Computed values

Crystal  Space group  Theory  Result
BaLaSn2  Cmcm, #63  DFT-r2SCAN  magnetic moment 0.0 μB per atom
Tl2SrV2O7  R32, #155  DFT-r2SCAN  electron mass (in the ab plane) 6.1 m_e; electron mass (along c) 6.5 m_e